According to DFT-PBEsol, the band of the C-O stretch of O bonded to C and Ru (2 modes per cell) at the reacting site after the step W(CO)5* → W(CO)4* + CO* (earlier: W(CO)6 dissociates at its bond to CO) on bare Ru(0001) (1.0 nm² cell) (remark: not checked against measurements; the product may have lower forms) has an integrated IR absorption intensity per cell, polarised along the surface normal of 4.3 km/mol.